Relaxed structures from a DFT study of these cases:
- the reaction Al* + F* + C2H6(g) → Al(C2H5)* + HF(g) at a top Al atom (originally bonded to 3 N and 3 F) on AlN(0001), with three F for every four top Al atoms
- the reaction Al* + F* + Zn(C2H5)2(g) → Al(C2H5)* + ZnF(C2H5)(g) at a top Al atom (originally bonded to 3 N and 3 F) on AlN(0001), with three F for every four top Al atoms
- a top Al atom (originally bonded to 3 N and 3 F) carrying 1 C2H5 (the surface has 1 F fewer) on AlN(0001), with three F for every four top Al atoms

They can include metastable forms and reference structures, such as a clean host or a free molecule. Learned potentials proposed many of the starting structures, and made any amorphous part.

A slab (Al64C2F11H17N64), relaxed in r2SCAN+rVV10 with the first 76 atoms held:
158
Lattice="12.415 0 0 -6.2075 10.7517 0 0 0 30" pbc="T T F"
H 1.543 0.901 6
H 4.665 0.901 6
H 7.751 0.901 6
H 10.872 0.901 6
H 0 3.574 6
H 6.208 3.574 6
H -1.561 6.277 6
H 1.561 6.277 6
H 4.647 6.277 6
H 7.768 6.277 6
H -3.103 8.949 6
H 3.104 8.949 6
N 1.554 0.895 7.023
N 4.654 0.895 7.023
N 7.761 0.895 7.023
N 10.862 0.895 7.023
N 0 3.586 7.022
N 3.104 3.584 7.022
N 6.208 3.586 7.022
N 9.311 3.584 7.022
N -1.55 6.271 7.023
N 1.55 6.271 7.023
N 4.658 6.271 7.023
N 7.758 6.271 7.023
N -3.104 8.962 7.022
N 0 8.96 7.022
N 3.104 8.962 7.022
N 6.208 8.96 7.022
Al 0 1.792 7.617
Al 6.208 1.792 7.617
Al 3.104 1.865 7.586
Al 9.311 1.865 7.586
Al -1.615 4.443 7.586
Al 1.616 4.443 7.586
Al 4.592 4.443 7.586
Al 7.823 4.443 7.586
Al -3.104 7.168 7.617
Al 0 7.241 7.586
Al 3.104 7.168 7.617
Al 6.208 7.241 7.586
Al -4.719 9.819 7.586
Al -1.488 9.819 7.586
Al 1.488 9.819 7.586
Al 4.719 9.819 7.586
N 0 1.792 9.481
N 3.104 1.792 9.481
N 6.207 1.792 9.481
N 9.311 1.792 9.481
N -1.552 4.48 9.481
N 1.552 4.48 9.481
N 4.656 4.48 9.481
N 7.759 4.48 9.481
N -3.104 7.168 9.481
N 0 7.168 9.481
N 3.104 7.168 9.481
N 6.207 7.168 9.481
N -4.656 9.856 9.481
N -1.552 9.856 9.481
N 1.552 9.856 9.481
N 4.656 9.856 9.481
Al 1.552 0.896 10.069
Al 4.656 0.896 10.069
Al 7.759 0.896 10.069
Al 10.863 0.896 10.069
Al 0 3.584 10.069
Al 3.104 3.584 10.069
Al 6.207 3.584 10.069
Al 9.311 3.584 10.069
Al -1.552 6.272 10.069
Al 1.552 6.272 10.069
Al 4.656 6.272 10.069
Al 7.759 6.272 10.069
Al -3.104 8.96 10.069
Al 0 8.96 10.069
Al 3.104 8.96 10.069
Al 6.208 8.96 10.069
N 7.753 0.898 11.936
N -1.533 6.255 11.921
N 7.745 6.272 11.941
N 6.202 8.946 11.947
N -3.121 8.966 11.941
N -0.043 8.956 11.938
N 3.099 8.955 11.935
N 1.556 0.895 11.964
N 4.659 0.892 11.988
N 10.87 0.912 11.955
N 0.018 3.586 11.954
N 3.112 3.579 11.957
N 6.231 3.57 11.975
N 9.313 3.603 11.954
N 1.569 6.287 11.962
N 4.64 6.272 11.96
Al 9.293 1.813 12.52
Al -3.088 7.155 12.478
Al 1.521 9.84 12.495
Al 4.654 9.847 12.513
Al 0.022 1.806 12.566
Al 3.108 1.797 12.604
Al 6.217 1.777 12.621
Al -1.535 4.478 12.578
Al 1.571 4.495 12.575
Al 4.671 4.475 12.575
Al 7.771 4.501 12.606
Al -0.002 7.168 12.563
Al 3.111 7.184 12.625
Al 6.188 7.154 12.589
Al -4.676 9.848 12.579
Al -1.585 9.844 12.613
N -3.044 7.127 14.291
N 1.477 9.816 14.325
N 9.298 1.814 14.401
N 4.696 4.445 14.437
N -0.01 7.169 14.43
N 4.649 9.882 14.381
N 6.273 1.733 14.534
N -0.002 1.793 14.466
N 3.095 1.81 14.512
N -1.513 4.465 14.457
N 1.595 4.512 14.459
N 7.802 4.556 14.524
N 6.179 7.138 14.478
N 3.114 7.261 14.54
N -4.713 9.833 14.467
N -1.657 9.811 14.54
Al 10.841 0.908 14.804
Al 7.853 0.781 15.014
Al 3.14 3.619 15.028
Al -1.541 6.264 15.025
Al 7.816 6.41 15.001
Al -3.232 8.827 15.018
Al 3.065 9.107 15.015
Al 1.543 0.872 15.108
Al 4.65 0.874 15.148
Al 0.038 3.602 15.096
Al 6.265 3.576 15.097
Al 9.346 3.602 15.096
Al 1.54 6.326 15.089
Al -0.038 8.943 15.056
Al 6.145 8.924 15.11
Al 4.632 6.235 15.208
F 2.823 10.606 16.237
F -4.283 7.837 16.268
F 9.41 3.299 16.725
F 0.241 3.502 16.737
F 1.433 6.349 16.743
F -1.842 6.407 16.654
F 5.496 8.826 16.66
F 0.214 9.175 16.683
F 1.479 0.712 16.756
F 4.611 0.994 16.799
F 6.36 3.548 16.756
H 2.507 4.388 16.838
H 4.145 3.467 16.907
C 4.314 5.688 17.09
C 3.551 4.35 17.224
H 5.255 5.57 17.634
H 3.744 6.448 17.629
H 3.328 4.062 18.256

A slab (Al64C2F11H17N64), relaxed in r2SCAN+rVV10 with the first 76 atoms held:
158
Lattice="12.415 0 0 -6.2075 10.7517 0 0 0 30" pbc="T T F"
H 1.543 0.901 6
H 4.665 0.901 6
H 7.751 0.901 6
H 10.872 0.901 6
H 0 3.574 6
H 6.208 3.574 6
H -1.561 6.277 6
H 1.561 6.277 6
H 4.647 6.277 6
H 7.768 6.277 6
H -3.103 8.949 6
H 3.104 8.949 6
N 1.554 0.895 7.023
N 4.654 0.895 7.023
N 7.761 0.895 7.023
N 10.862 0.895 7.023
N 0 3.586 7.022
N 3.104 3.584 7.022
N 6.208 3.586 7.022
N 9.311 3.584 7.022
N -1.55 6.271 7.023
N 1.55 6.271 7.023
N 4.658 6.271 7.023
N 7.758 6.271 7.023
N -3.104 8.962 7.022
N 0 8.96 7.022
N 3.104 8.962 7.022
N 6.208 8.96 7.022
Al 0 1.792 7.617
Al 6.208 1.792 7.617
Al 3.104 1.865 7.586
Al 9.311 1.865 7.586
Al -1.615 4.443 7.586
Al 1.616 4.443 7.586
Al 4.592 4.443 7.586
Al 7.823 4.443 7.586
Al -3.104 7.168 7.617
Al 0 7.241 7.586
Al 3.104 7.168 7.617
Al 6.208 7.241 7.586
Al -4.719 9.819 7.586
Al -1.488 9.819 7.586
Al 1.488 9.819 7.586
Al 4.719 9.819 7.586
N 0 1.792 9.481
N 3.104 1.792 9.481
N 6.207 1.792 9.481
N 9.311 1.792 9.481
N -1.552 4.48 9.481
N 1.552 4.48 9.481
N 4.656 4.48 9.481
N 7.759 4.48 9.481
N -3.104 7.168 9.481
N 0 7.168 9.481
N 3.104 7.168 9.481
N 6.207 7.168 9.481
N -4.656 9.856 9.481
N -1.552 9.856 9.481
N 1.552 9.856 9.481
N 4.656 9.856 9.481
Al 1.552 0.896 10.069
Al 4.656 0.896 10.069
Al 7.759 0.896 10.069
Al 10.863 0.896 10.069
Al 0 3.584 10.069
Al 3.104 3.584 10.069
Al 6.207 3.584 10.069
Al 9.311 3.584 10.069
Al -1.552 6.272 10.069
Al 1.552 6.272 10.069
Al 4.656 6.272 10.069
Al 7.759 6.272 10.069
Al -3.104 8.96 10.069
Al 0 8.96 10.069
Al 3.104 8.96 10.069
Al 6.208 8.96 10.069
N 7.74 0.877 11.921
N 10.864 0.919 11.935
N 0.023 3.572 11.933
N 9.307 3.605 11.91
N -1.555 6.281 11.943
N 1.536 0.905 11.958
N 4.662 0.885 11.955
N 3.128 3.586 11.981
N 6.227 3.57 11.973
N 1.556 6.286 11.974
N 4.661 6.272 11.963
N 7.754 6.27 11.953
N -0.024 8.927 11.957
N -3.115 8.964 11.95
N 3.112 8.954 11.965
N 6.199 8.977 11.959
Al 9.289 1.815 12.481
Al -1.541 4.471 12.499
Al 1.549 4.489 12.55
Al 1.521 9.835 12.509
Al -0.017 1.799 12.617
Al 3.104 1.763 12.551
Al 6.214 1.77 12.593
Al 4.701 4.491 12.583
Al 7.783 4.479 12.594
Al -0.017 7.144 12.633
Al -3.112 7.173 12.562
Al 3.119 7.159 12.605
Al 6.213 7.185 12.583
Al -1.562 9.842 12.592
Al -4.659 9.867 12.587
Al 4.66 9.899 12.564
N 9.21 1.874 14.29
N -1.5 4.447 14.317
N 3.108 1.775 14.442
N 1.596 4.481 14.435
N -3.122 7.175 14.431
N 1.499 9.801 14.371
N 6.247 1.72 14.485
N -0.057 1.805 14.516
N 4.713 4.462 14.51
N 7.807 4.484 14.499
N 3.141 7.201 14.515
N 6.236 7.213 14.453
N -1.567 9.835 14.475
N -4.66 9.89 14.467
N 4.626 9.963 14.464
N -0.051 7.093 14.573
Al 3.134 3.568 14.768
Al 3.089 9.027 14.859
Al 7.848 0.823 14.961
Al -1.664 6.147 15.049
Al 7.77 6.283 15.049
Al 1.518 0.918 15.111
Al 4.663 0.867 15.108
Al 10.674 1.062 15.129
Al 6.286 3.513 15.095
Al 0 3.62 15.08
Al 9.436 3.605 15.078
Al -0.032 8.926 15.099
Al -3.126 8.958 15.081
Al 6.187 9.031 15.057
Al 1.572 6.249 15.166
Al 4.724 6.296 15.217
F 9.063 0.266 16.248
F 10.365 2.565 16.319
F -2.69 5.388 16.334
F 0.028 4.227 16.636
F 6.562 3.378 16.74
F -3.181 8.708 16.726
F 0.234 9.056 16.733
F 5.999 9.148 16.711
F 4.638 1.012 16.753
F 1.518 1.117 16.755
F 1.962 6.233 16.78
H 7.31 5.402 16.856
H 7.256 7.265 16.937
C 5.282 6.246 17.113
C 6.813 6.305 17.265
H 4.926 5.345 17.621
H 4.858 7.086 17.669
H 7.171 6.254 18.298

A slab (Al64C2F11H17N64), relaxed in r2SCAN+rVV10 with the first 76 atoms held:
158
Lattice="12.415 0 0 -6.2075 10.7517 0 0 0 30" pbc="T T F"
H 1.543 0.901 6
H 4.665 0.901 6
H 7.751 0.901 6
H 10.872 0.901 6
H 0 3.574 6
H 6.208 3.574 6
H -1.561 6.277 6
H 1.561 6.277 6
H 4.647 6.277 6
H 7.768 6.277 6
H -3.103 8.949 6
H 3.104 8.949 6
N 1.554 0.895 7.023
N 4.654 0.895 7.023
N 7.761 0.895 7.023
N 10.862 0.895 7.023
N 0 3.586 7.022
N 3.104 3.584 7.022
N 6.208 3.586 7.022
N 9.311 3.584 7.022
N -1.55 6.271 7.023
N 1.55 6.271 7.023
N 4.658 6.271 7.023
N 7.758 6.271 7.023
N -3.104 8.962 7.022
N 0 8.96 7.022
N 3.104 8.962 7.022
N 6.208 8.96 7.022
Al 0 1.792 7.617
Al 6.208 1.792 7.617
Al 3.104 1.865 7.586
Al 9.311 1.865 7.586
Al -1.615 4.443 7.586
Al 1.616 4.443 7.586
Al 4.592 4.443 7.586
Al 7.823 4.443 7.586
Al -3.104 7.168 7.617
Al 0 7.241 7.586
Al 3.104 7.168 7.617
Al 6.208 7.241 7.586
Al -4.719 9.819 7.586
Al -1.488 9.819 7.586
Al 1.488 9.819 7.586
Al 4.719 9.819 7.586
N 0 1.792 9.481
N 3.104 1.792 9.481
N 6.207 1.792 9.481
N 9.311 1.792 9.481
N -1.552 4.48 9.481
N 1.552 4.48 9.481
N 4.656 4.48 9.481
N 7.759 4.48 9.481
N -3.104 7.168 9.481
N 0 7.168 9.481
N 3.104 7.168 9.481
N 6.207 7.168 9.481
N -4.656 9.856 9.481
N -1.552 9.856 9.481
N 1.552 9.856 9.481
N 4.656 9.856 9.481
Al 1.552 0.896 10.069
Al 4.656 0.896 10.069
Al 7.759 0.896 10.069
Al 10.863 0.896 10.069
Al 0 3.584 10.069
Al 3.104 3.584 10.069
Al 6.207 3.584 10.069
Al 9.311 3.584 10.069
Al -1.552 6.272 10.069
Al 1.552 6.272 10.069
Al 4.656 6.272 10.069
Al 7.759 6.272 10.069
Al -3.104 8.96 10.069
Al 0 8.96 10.069
Al 3.104 8.96 10.069
Al 6.208 8.96 10.069
N 7.732 0.874 11.923
N 10.868 0.908 11.931
N 0.028 3.572 11.947
N 9.318 3.608 11.925
N -1.536 6.262 11.917
N 7.751 6.271 11.943
N -3.126 8.985 11.93
N 1.538 0.909 11.968
N 4.652 0.897 11.979
N 3.123 3.585 11.957
N 6.244 3.57 11.973
N 1.56 6.285 11.968
N 4.667 6.27 11.968
N -0.041 8.946 11.96
N 6.191 8.95 11.971
N 3.104 8.956 11.971
Al 9.289 1.803 12.458
Al -1.524 4.468 12.522
Al -3.095 7.175 12.455
Al 1.514 9.835 12.519
Al -0.017 1.794 12.617
Al 3.096 1.797 12.595
Al 6.212 1.778 12.605
Al 1.571 4.484 12.57
Al 4.69 4.472 12.574
Al 7.791 4.498 12.611
Al -0.015 7.156 12.59
Al 3.124 7.155 12.596
Al 6.219 7.157 12.64
Al -4.685 9.867 12.575
Al -1.589 9.854 12.605
Al 4.663 9.888 12.573
N 9.214 1.839 14.263
N -3.034 7.2 14.254
N 4.733 4.436 14.443
N -1.481 4.454 14.378
N 1.483 9.794 14.397
N 6.248 1.73 14.512
N -0.068 1.791 14.518
N 3.083 1.816 14.5
N 1.609 4.502 14.452
N 7.858 4.527 14.534
N -0.058 7.129 14.498
N 3.136 7.194 14.506
N -1.648 9.836 14.524
N -4.72 9.876 14.456
N 4.626 9.946 14.47
N 6.26 7.139 14.557
Al 3.091 9.011 14.859
Al 7.843 0.82 14.967
Al 9.429 3.548 15.014
Al 3.158 3.616 14.999
Al -1.646 6.201 14.951
Al -3.235 8.89 14.986
Al 1.503 0.903 15.104
Al 4.637 0.89 15.132
Al 10.669 1.035 15.123
Al 0.038 3.595 15.094
Al 6.307 3.562 15.078
Al 1.542 6.294 15.1
Al 7.958 6.378 15.131
Al -0.07 8.931 15.087
Al 6.162 8.968 15.14
Al 4.694 6.218 15.21
F 9.059 0.293 16.257
F 10.291 2.6 16.317
F -2.8 5.735 16.292
F -4.107 7.987 16.32
F 6.523 3.502 16.738
F 0.242 3.81 16.732
F 5.689 8.935 16.746
F 0.025 9.058 16.739
F 1.5 0.825 16.762
F 4.628 1.015 16.786
H 2.575 4.391 16.821
F 1.517 6.43 16.755
H 4.196 3.463 16.918
C 4.384 5.68 17.097
C 3.611 4.35 17.23
H 5.333 5.55 17.627
H 3.834 6.445 17.648
H 3.364 4.074 18.26

A slab (Al64C2F11H17N64), relaxed in r2SCAN+rVV10 with the first 76 atoms held:
158
Lattice="12.415 0 0 -6.2075 10.7517 0 0 0 30" pbc="T T F"
H 1.543 0.901 6
H 4.665 0.901 6
H 7.751 0.901 6
H 10.872 0.901 6
H 0 3.574 6
H 6.208 3.574 6
H -1.561 6.277 6
H 1.561 6.277 6
H 4.647 6.277 6
H 7.768 6.277 6
H -3.103 8.949 6
H 3.104 8.949 6
N 1.554 0.895 7.023
N 4.654 0.895 7.023
N 7.761 0.895 7.023
N 10.862 0.895 7.023
N 0 3.586 7.022
N 3.104 3.584 7.022
N 6.208 3.586 7.022
N 9.311 3.584 7.022
N -1.55 6.271 7.023
N 1.55 6.271 7.023
N 4.658 6.271 7.023
N 7.758 6.271 7.023
N -3.104 8.962 7.022
N 0 8.96 7.022
N 3.104 8.962 7.022
N 6.208 8.96 7.022
Al 0 1.792 7.617
Al 6.208 1.792 7.617
Al 3.104 1.865 7.586
Al 9.311 1.865 7.586
Al -1.615 4.443 7.586
Al 1.616 4.443 7.586
Al 4.592 4.443 7.586
Al 7.823 4.443 7.586
Al -3.104 7.168 7.617
Al 0 7.241 7.586
Al 3.104 7.168 7.617
Al 6.208 7.241 7.586
Al -4.719 9.819 7.586
Al -1.488 9.819 7.586
Al 1.488 9.819 7.586
Al 4.719 9.819 7.586
N 0 1.792 9.481
N 3.104 1.792 9.481
N 6.207 1.792 9.481
N 9.311 1.792 9.481
N -1.552 4.48 9.481
N 1.552 4.48 9.481
N 4.656 4.48 9.481
N 7.759 4.48 9.481
N -3.104 7.168 9.481
N 0 7.168 9.481
N 3.104 7.168 9.481
N 6.207 7.168 9.481
N -4.656 9.856 9.481
N -1.552 9.856 9.481
N 1.552 9.856 9.481
N 4.656 9.856 9.481
Al 1.552 0.896 10.069
Al 4.656 0.896 10.069
Al 7.759 0.896 10.069
Al 10.863 0.896 10.069
Al 0 3.584 10.069
Al 3.104 3.584 10.069
Al 6.207 3.584 10.069
Al 9.311 3.584 10.069
Al -1.552 6.272 10.069
Al 1.552 6.272 10.069
Al 4.656 6.272 10.069
Al 7.759 6.272 10.069
Al -3.104 8.96 10.069
Al 0 8.96 10.069
Al 3.104 8.96 10.069
Al 6.208 8.96 10.069
N 7.751 0.896 11.935
N 10.865 0.906 11.933
N 9.316 3.623 11.937
N -1.527 6.266 11.92
N 7.747 6.28 11.941
N 6.203 8.948 11.948
N -3.115 8.972 11.942
N 1.539 0.899 11.975
N 4.657 0.895 11.991
N 0.01 3.568 11.962
N 3.11 3.575 11.957
N 6.235 3.57 11.973
N 1.56 6.272 11.954
N 4.652 6.26 11.951
N 3.097 8.948 11.957
N -0.027 8.969 11.955
Al 9.304 1.827 12.486
Al -3.084 7.161 12.477
Al 1.528 9.857 12.525
Al 4.665 9.864 12.516
Al -0.015 1.787 12.616
Al 3.096 1.791 12.607
Al 6.219 1.781 12.62
Al -1.532 4.486 12.572
Al 1.559 4.476 12.575
Al 4.673 4.464 12.57
Al 7.774 4.507 12.599
Al 3.112 7.145 12.579
Al 0.003 7.174 12.565
Al 6.19 7.158 12.589
Al -1.581 9.849 12.623
Al -4.673 9.852 12.582
N 9.29 1.882 14.314
N -3.036 7.138 14.289
N 4.696 4.427 14.433
N -1.503 4.493 14.448
N 0.01 7.191 14.433
N 1.537 9.847 14.405
N 4.645 9.874 14.384
N 6.274 1.738 14.532
N -0.08 1.754 14.531
N 3.079 1.801 14.514
N 1.579 4.486 14.459
N 7.8 4.575 14.518
N 6.176 7.144 14.481
N 3.119 7.178 14.483
N -4.705 9.833 14.469
N -1.638 9.816 14.553
Al 3.106 8.983 14.832
Al 7.897 0.863 15.009
Al 10.704 0.884 14.994
Al 3.132 3.605 15.024
Al -1.529 6.283 15.021
Al 7.821 6.423 14.998
Al -3.223 8.834 15.026
Al 1.513 0.87 15.124
Al 0.012 3.58 15.111
Al 6.272 3.58 15.094
Al 9.354 3.623 15.052
Al 1.533 6.294 15.076
Al 6.155 8.936 15.112
Al -0.019 8.956 15.098
Al 4.648 0.883 15.154
Al 4.648 6.205 15.191
F 9.3 0.322 16.23
F -4.271 7.826 16.271
F 9.48 3.269 16.671
F 1.468 6.38 16.73
F -1.803 6.455 16.651
F 5.586 8.904 16.688
F 0.205 9.197 16.725
F 1.527 0.708 16.773
F 4.625 1.038 16.802
F 0.244 3.543 16.752
F 6.387 3.566 16.752
H 2.515 4.39 16.837
H 4.154 3.475 16.915
C 4.318 5.698 17.08
C 3.559 4.36 17.224
H 5.253 5.593 17.636
H 3.739 6.464 17.6
H 3.335 4.083 18.259
